We ran r2SCAN on AsCaNa (space group Pnma) and found that its clamped-ion dielectric permittivity ε(∞) is 7.54. We ran r2SCAN on Cs2KGaF6 (space group Fm-3m) and found that its clamped-ion dielectric permittivity ε(∞) is 2.22, its lowest optical phonon frequency ω_opt(Γ) is 69 1/cm, its highest zone-centre vibrational frequency including the LO shift is 523 1/cm and its mean infrared-active phonon frequency is 112 1/cm. When Ba3CaO6Sr2 (space group Pmm2) is calculated with r2SCAN, the clamped-ion dielectric permittivity ε(∞) is 3.71, the lowest optical phonon frequency ω_opt(Γ) is 50 1/cm, the highest zone-centre vibrational frequency including the LO shift is 553 1/cm and the mean infrared-active phonon frequency is 134 1/cm. When DyNaO6Ti2 (space group Pmn2_1) is calculated with r2SCAN, the clamped-ion dielectric permittivity ε(∞) is 5.50, the lowest optical phonon frequency ω_opt(Γ) is 99 1/cm, the highest zone-centre vibrational frequency including the LO shift is 814 1/cm and the mean infrared-active phonon frequency is 155 1/cm. When Cd2P2Se6 (space group R-3) is calculated with r2SCAN, the clamped-ion dielectric permittivity ε(∞) is 6.96. When F6MgSi (space group R-3) is calculated with r2SCAN, the clamped-ion dielectric permittivity ε(∞) is 1.92. We ran r2SCAN on BeC7N2 (space group I-4m2) and found that its clamped-ion dielectric permittivity ε(∞) is 5.30, its lowest optical phonon frequency ω_opt(Γ) is 362 1/cm, its highest zone-centre vibrational frequency including the LO shift is 1330 1/cm and its dielectric factor 1/ε∞ − 1/ε0 in the Fröhlich coupling is 0.0249. We ran r2SCAN on AsPS3 (space group C2) and found that its clamped-ion dielectric permittivity ε(∞) is 6.11. When B3K2NaO6 (space group C2/c) is calculated with r2SCAN, the clamped-ion dielectric permittivity ε(∞) is 2.34, the min. optical phonon freq. is 82 1/cm, the highest zone-centre vibrational frequency including the LO shift is 1557 1/cm and the dielectric factor 1/ε∞ − 1/ε0 in the Fröhlich coupling is 0.250. We ran r2SCAN on NSTa (space group Pmmn) and found that its clamped-ion dielectric permittivity ε(∞) is 8.84, its lowest optical phonon frequency ω_opt(Γ) is 58 1/cm, its highest zone-centre vibrational frequency including the LO shift is 747 1/cm and its mean infrared-active phonon frequency is 153 1/cm. When C6N6OsPb2 (space group P-3) is calculated with r2SCAN, the clamped-ion dielectric permittivity ε(∞) is 4.09. We ran HSE06 on Hf2O(PO4)2 (space group Cmce) and found that its clamped-ion dielectric permittivity ε(∞) is 3.02, its lowest optical phonon frequency ω_opt(Γ) is 60 1/cm and its highest zone-centre vibrational frequency including the LO shift is 1317 1/cm. We ran r2SCAN on ordered K0.5NaLi0.5SO4 (space group P-3) and found that its clamped-ion dielectric permittivity ε(∞) is 2.34, its min. optical phonon freq. is 87 1/cm, its highest zone-centre vibrational frequency including the LO shift is 1253 1/cm and its dielectric factor 1/ε∞ − 1/ε0 in the Fröhlich coupling is 0.299. When In8LuP9S36 (space group I-4) is calculated with r2SCAN, the clamped-ion dielectric permittivity ε(∞) is 5.27. When Ba5Ga2Se8 (space group Cmce) is calculated with r2SCAN, the clamped-ion dielectric permittivity ε(∞) is 5.69. We ran r2SCAN on BiInS4Tl2 (space group P2/m) and found that its clamped-ion dielectric permittivity ε(∞) is 10.68, its min. optical phonon freq. is 27 1/cm, its highest zone-centre vibrational frequency including the LO shift is 267 1/cm, its greatest of the three principal refractive indices is 3.37 and its average Born effective charge of In is 4.08 e. We ran r2SCAN on ClF3Hf (space group Cmcm) and found that its clamped-ion dielectric permittivity ε(∞) is 2.65. We ran r2SCAN on PbMgSe2 (space group P3m1) and found that its clamped-ion dielectric permittivity ε(∞) is 6.96. When K3O4V (space group I-42m) is calculated with r2SCAN, the clamped-ion dielectric permittivity ε(∞) is 2.48, the lowest optical phonon frequency ω_opt(Γ) is 58 1/cm and the highest zone-centre vibrational frequency including the LO shift is 862 1/cm. We ran r2SCAN on NaAsTe2 (space group R-3m) and found that its clamped-ion dielectric permittivity ε(∞) is 16.84. When NbO5P (space group P2/m) is calculated with r2SCAN, the clamped-ion dielectric permittivity ε(∞) is 3.75, the min. optical phonon freq. is -68 1/cm, the highest zone-centre vibrational frequency including the LO shift is 1290 1/cm, the greatest of the three principal refractive indices is 1.99 and the maximum principal value of the niobium Born effective charge tensor is 10.55 e. When AgF6Na2Tl (space group R3) is calculated with r2SCAN, the clamped-ion dielectric permittivity ε(∞) is 2.62, the lowest optical phonon frequency ω_opt(Γ) is 74 1/cm, the highest zone-centre vibrational frequency including the LO shift is 438 1/cm and the mean infrared-active phonon frequency is 149 1/cm. When Cs3O4P (space group R3m) is calculated with PBEsol, the clamped-ion dielectric permittivity ε(∞) is 2.94, the lowest optical phonon frequency ω_opt(Γ) is -14 1/cm and the highest zone-centre vibrational frequency including the LO shift is 1018 1/cm. We ran r2SCAN on hexagonal Cl3La (space group P6_3/m) and found that its clamped-ion dielectric permittivity ε(∞) is 3.60. In experiments on Cl3La (P63/m), the electronic permittivity is 3.71 (hexagonal, single crystal, in the basal plane, IR reststrahlen reflection fit).